Simulation summary

1. 4H-carborundum, F dopant on a C site next to a P dopant on a Si site, 4H polytype, charge +1, spin 1/2, on the hexagonal site of Si and the quasi-cubic site of C, about C1 symmetry, nucleus: C with 1 P at 1.87 Å and 3 Si at 1.88 to 1.91 Å, 4.88 Å from the atom with the most spin: DD-PBE0 on HSE06 geometries isotropic ¹³C hyperfine coupling a 31.7 MHz, axial ¹³C hyperfine coupling b (A∥ = a + 2b) 2.36 MHz, net spin on the atom (in its Voronoi cell) 0.030 electrons